Crystal, Case, Functional, Remark, Lowest principal value of the elastic dipole (positive if it expands the crystal) (charge 0) [eV], Middle principal value of the elastic dipole (positive if it expands the crystal) (charge 0) [eV], Highest principal value of the elastic dipole (positive if it expands the crystal) (charge 0) [eV]
4H-carborundum, "Be–Ga defect pair (Be_Si–Ga_Si), ground-state configuration in each charge state", HSEsol, the spin is unsure; not checked against measurements, -5.7, 6.4, 12.7